formula & space group & case & method & remark & result \\
\hline
reconstructed clean monoclinic HfO$_{2}$(001) after O → 2 Cl replacement at a density of 2.8 per nm² & - & recoil ejection of HfCl2 from the surface, 11.56 eV recoil along the outward surface normal applied to HfCl$_{2}$ as a unit, bridging ligands included, 3 Hf-O and 2 Cl-Hf surface bonds, Hf 2.27 Å beneath the topmost atom, 1.06 nm² supercell, T = 0 K, single MD trajectory & r2SCAN molecular dynamics & may be off, as the trajectory didn't conserve energy well & angle between the HfCl$_{2}$O velocity and the surface normal at the moment of escape 52 degrees; in-plane translational energy of HfCl$_{2}$O on leaving the surface 0.94 eV; rotational and vibrational kinetic energy of HfCl$_{2}$O on leaving the surface 0.62 eV; substrate kinetic energy as HfCl$_{2}$O escapes from the surface 1.41 eV; largest displacement of any substrate atom when the HfCl$_{2}$O fragment breaks free of the surface 0.80 Å \\
cyclic CH$_{2}$CH$_{2}$CH$_{2}$CH$_{2}$CH$_{2}$ adsorbed on the Si-terminated HfSi(210) surface (lattice parameters b < c < a) & - & - & rev-vdW-DF2 & - & ΔZPVE on adsorption 0.01 eV; net QTAIM charge on the adsorbate -0.05 e; adsorption-induced work function change at a coverage of one adsorbate per 1.07 nm² -0.53 eV; harmonic ν$_{max}$ of the adsorbate 3001 cm-1 \\
B on Si's site near the interface of SiO2 on Si(001) (model 3) & - & d$_{int}$ = 1.8 Å (in Si, from interface #1) & hybrid DFT (HSE06) & one site in one model; shallow levels aren't counted & thermodynamically stable charge state across the entire band gap of Si -1 e \\
cubic Pt (platinum) & Fm$\bar{3}$m & Pt-site V impurity at the 60° dislocation (b = 1/2⟨110⟩), slip vector 1/2⟨110⟩ on (111), line sense along ⟨110⟩, one defect per 8.3 Å of dislocation length & RPBE on PBEsol geometries & the same calculation in r2SCAN missed its lab check in other metals; only the best place tried, as it's hardly bound or is repelled & dislocation binding energy E$_{b}$ (E$_{b}$ > 0 means attraction) 0.01 eV \\
(0001) face of wurtzite-structure ZnO after hydroxylation, carrying 5.6 OH bridges per nm² & - & surface O atom (bonded to H and Zn, and to Sn of the adsorbate; donating an H bond to O; 0.6 Å above the adsorbate-free surface's top heavy atom) beside the adsorbed product of the step O-H* + SnBr4 → O-SnBr3* + HBr, coverage 0.92 × 10¹⁴ cm⁻² & r2SCAN+rVV10 & the slab has an unscreened polarization field; the product may have lower forms & bonded O–H distance 1.02 Å; bonded O–Zn distance 2.04 Å; surface–adsorbate O–Sn bond length 2.00 Å; d(H···O) of the donated H-bond 1.60 Å \\
gaseous SiMeI3 & - & name: triiodo(methyl)silane & binary-encounter-Bethe (BEB) theory on Hartree-Fock orbitals with an ωB97M-V threshold & this method missed its lab check & total electron ionization (EI) cross-section maximum 20.8 Å² \\
the reaction Si2H6* + Cl* → SiH3SiH2* + HCl* on Si-terminated PtSi(011) (axes b < a < c) precovered with 6.3 Cl per nm² & - & 1.58 nm² cell & RPBE//rev-vdW-DF2 & the layer rearranges into a higher form than its reference, and a lower one may exist; the barrier may be too high, as the path starts above the reactants' lowest state; the surface itself rearranges & activation energy E$_{a}$ (reference: reactants adsorbed separately) 2.17 eV \\
one Mn atom adsorbed on the Ir(111) slab with an applied equibiaxial tensile strain of 1.5% & - & - & r2SCAN+rVV10 & not checked against measurements & hopping diffusion barrier E$_{hop}$ along the lowest-barrier direction 0.199 eV \\
hydroxylated anatase TiO$_{2}$(001) surface (4.7 terminal OH/nm²) & - & Ti atom (in C2H7O3Ti; bonded to 3 O, and to 2 O of the surface) of the adsorbed product of the step O-Ti(OMe)3* + H2O → O-Ti(OH)(OMe)2* + MeOH (earlier: Ti(OMe)4 monomer binds at O-H and loses OMe as MeOH), coverage 0.78 × 10¹⁴ cm⁻² & PBEsol ΔSCF on r2SCAN+rVV10 geometries & its lab check passed, but had no case like this; the real surface's full reconstruction is left out; its calibration, in a metal, may not carry over; the product may have lower forms; less sure for a transition metal in a compound & Ti 2p3/2 core-level binding energy (CLBE, from the surface's pre-adsorption vacuum level, aligned to one measured peak) 462.69 eV \\
slab model of the tetragonal Hf$_{0.5}$Zr$_{0.5}$O$_{2}$ (112) surface (P42/nmc, free-standing, 8 cation layers) & - & cations ordered in alternating Hf and Zr planes, 1 HCl added to each face of the 37 Å² surface cell, Miller indices for a 3.6 × 3.6 × 5.2 Å cell & LDA on r2SCAN+rVV10 geometries & not checked against measurements; it may have no barrier to the lower form; rough, as the bare film leaves this phase; only metastable & E$_{ads}$ per HCl on the clean slab (negative if exothermic) -2.137 eV \\
a shorted capacitor of wurtzite Al0.67Sc0.33N (0001) between Ti-ended TiN(111) electrodes & - & 8 cation planes thick, ordered alloy with zigzag chains of the rarer cation, rock-salt TiN strained to fit the film, single domain, with Ga in place of all the outermost cations at its top interface, at the bottom electrode & r2SCAN+rVV10 & this method missed its lab check; the electrode is strained by up to 5.6%; an interface reacted; carriers spilled into the film in r2SCAN+rVV10, so barriers and fields reflect a pinned band edge, not the interface; includes any change in the interface's bonding & ΔΦ$_{B}$ for electrons (P away from electrode − P toward electrode) -1.36 eV; screening length λ$_{eff}$ -0.052 Å \\
dissociation of adsorbed SiH$_{2}$I$_{2}$ into adsorbed SiHI$_{2}$ and H on the Si-terminated C54-TiSi$_{2}$(111) surface precovered with 10.3 CH$_{3}$/nm² & - & surface cell area 1.36 nm² & RPBE//rev-vdW-DF2 & the surface itself rearranges; the layer rearranges into a lower form than its reference; the layer has a lower arrangement that the search missed; counts from the reactant's rearranged layer; may include a further rebuilding of the surface; the barrier may be too low, as DFT didn't follow the whole path; the reactant is unbound in this method, so this means little & activation energy (E$_{a}$) relative to the adsorbed reactant state 1.90 eV \\
non-crystalline In–Ga–Zn oxide with [In]:[Ga]:[Zn] = 1:3:2 & - & Zn atom (bonded to 4 O; 3.73 Å from the defect) at an O vacancy (charge 0; the missing O was bonded to 2 In and 1 Ga; nearest metals In at 1.3 Å, In at 1.8 Å, Ga at 2.9 Å, Zn at 3.3 Å and Zn at 3.5 Å) & DFT (r2SCAN) & not checked against measurements; a learned potential made the glass; with the core hole its sign may differ & initial-state zinc 1s core-electron binding energy minus its mean value in the film without defects 0.12 eV; initial-state chemical shift of the Zn 1s XPS binding energy from the same atom's defect-free value 0.10 eV \\
trigonal Al$_{3}$Ni$_{2}$ & P$\bar{3}$m1 & chromium diffusion by exchange with a vacancy, replacing aluminum, with an aluminum-site vacancy as its partner & PBEsol on r2SCAN geometries & not checked against measurements; an upper bound; activation energies built on it missed their lab check & activation energy for migration within the (001) plane 0.62 eV; upper bound on the migration barrier for three-dimensional diffusion 1.14 eV; maximum saddle-point energy of the dopant-moving jumps, with the lowest dopant–vacancy pair as zero 0.62 eV \\
gaseous TiClI & - & name: chloroiodotitanium & binary-encounter-Bethe (BEB) theory on Hartree-Fock orbitals with an ωB97M-V threshold & not checked against measurements & Maxwell-averaged electron ionisation rate coefficient ⟨σv⟩ at T$_{e}$ = 2 eV 5.4e-16 m³/s; Maxwell-averaged electron ionisation rate coefficient ⟨σv⟩ at T$_{e}$ = 3 eV 4e-15 m³/s; Maxwell-averaged electron ionisation rate coefficient ⟨σv⟩ at T$_{e}$ = 5 eV 2.3e-14 m³/s; Maxwell-averaged electron ionisation rate coefficient ⟨σv⟩ at T$_{e}$ = 10 eV 1e-13 m³/s \\
reaction Ru(CH2CHCH2)2(cod)* → Ru(CH2CHCH2)(CH2CCH2)(cod)* + H* on Ru(0001) precovered with 7.5 NH per nm² & - & 1.59 nm² cell, cod: 1,5-cyclooctadiene & RPBE//rev-vdW-DF2 & the layer has a lower arrangement that the search missed; it binds differently on the clean surface & change in transition-state energy from the clean surface, with both energies relative to the gas 0.57 eV \\